Compound & Space group & Case & Method & Remark & E$_{form}$ [eV/atom] \\
\hline
Ta$_3$Ti & Fm$\bar{3}$m & - & PET-OMat-S (machine-learned potential) & - & 0.05 \\
PtPdGe$_2$ & Pmn2$_1$ & - & PET-OMat-S (machine-learned potential) & - & -0.47 \\
Ga$_4$P$_3$N & Cm & - & r2SCAN & - & -0.26 \\
Al$_4$As$_3$Sb & Cm & - & PBE & - & -0.38 \\
Sn2PtS2Se4 & Cm & - & PET-OMat-S+D3(BJ) (machine-learned potential) & - & -0.43 \\
Heusler ScCu2In & Fm-3m & - & PBE & - & -0.32 \\
Sn$_2$Te$_3$Se & - & 2D sheet & r2SCAN+D3(BJ) & - & -0.12 \\
PdPtSn$_8$ & C222 & - & PBE & - & -0.26 \\
W$_2$MoPtTe$_8$ & Pm & - & PET-OMat-S (machine-learned potential) & doubtful: it includes the strain energy of another functional's geometry & -0.12 \\
Rb$_2$Cu$_2$Ti$_2$P$_3$N & Fmm2 & - & MACE-MPA-0 (machine-learned potential) & - & -0.58 \\
SnSb & I$\bar{4}$m2 & - & optB88-vdW & - & 0.03 \\
Hf4Ti3IrSi8 & Pm & - & AM05 & doubtful: it includes the strain energy of another functional's geometry & -0.79 \\
BaZrTe$_6$ & Amm2 & 2D sheet, 1 layer & PET-OMAD-S (machine-learned potential) & doubtful: it includes the strain energy of another functional's geometry & -0.72 \\
Pb$_3$Sn$_2$Se$_3$S$_2$ & Cm & - & PBEsol & - & -0.50 \\
HfSi2N4 & I-42d & - & PBE & doubtful: it includes the strain energy of another functional's geometry & -1.05 \\
IrInBi & F$\bar{4}$3m & - & PET-OMAD-S (machine-learned potential) & - & -0.04 \\
perovskite LaScO$_3$ & - & - & SevenNet-l3i5 (machine-learned potential) & - & -3.54 \\
Sc$_2$SeTe$_2$ & R$\bar{3}$m & - & SevenNet-0 (machine-learned potential) & doubtful: it includes the strain energy of another functional's geometry & -1.39 \\
Pb$_4$SSe$_2$Te & C2/m & - & PBEsol & - & -0.49 \\
SrSbSe2F & P4/nmm & sheet, 1 layer & r2SCAN+D3(BJ) & - & -1.87 \\
Pd$_2$Cd$_3$HgAl$_2$ & Pm & - & PBE & doubtful: it includes the strain energy of another functional's geometry & -0.21 \\
1T-HfS$_2$ & P$\bar{3}$m1 & 2D sheet, 1 layer & r2SCAN+D3(BJ) & - & -1.82 \\
Mg2CdZnS4 & Pm & - & PBEsol & - & -1.05 \\
Ga$_2$NP & R3m & - & PET-OMat-S (machine-learned potential) & - & -0.21 \\